Calculated properties

Compound; Symmetry; Method; Calculated band gap [eV]
Co2NiGa3; P4/mmm; DFT-HSE06; 0.00